compound & symmetry & theory & coherence fraction κ_C/(κ_P + κ_C) at 300 K from r2SCAN BTE calculations [%] & max/min LTC anisotropy at 300 K (DFT-r2SCAN + BTE) & smallest eigenvalue of the κ_L tensor at 300 K (r2SCAN-BTE) [W/m·K] & average phonon linewidth-to-frequency ratio at 300 K from the Boltzmann transport equation with r2SCAN [%] & average κ_L at 300 K (BTE, r2SCAN) [W/m·K] \\
\hline
Si2TeS2 & Cc, No. 9 & Boltzmann equation in r²SCAN+rVV10 & 10.26 & 1.37 & 0.89 & 2.63 & 1.07 \\